Calculated properties

compound & space group & case & theory & surface formation energy [J m⁻²] \\
\hline
leiteite (ZnAs₂O₄) & - & (001) surface, outermost layer O, subsurface As₂O & r2SCAN+rVV10 & 0.2 \\
WMoS4 & P-3m1 & (0001) surface, ending in S over W, S, S and Mo & r2SCAN+rVV10 & 0.2 \\
CaF2-type NiSi₂ (100) surface & - & outermost layer a half-occupied layer of Ni, subsurface 2 Si & r²SCAN & 1.5 \\
MnSb2F12 & P-1 & (010) surface, ending in half a plane of F over Sb, half a plane of F and Mn & r2SCAN+U+rVV10 & 0.3 \\